DFT results

At the r2SCAN+SOC level, the TaWMo4Al2 (11-20) surface (space group R-3m) (t_film = 11.1 Å) shows a work function of 4.60 eV. According to DFT-PBEsol, a (11-20) film of LaY4Al2 (about 8 Å thick (on the ordered crystal's own axes)) has a work function of 3.40 eV.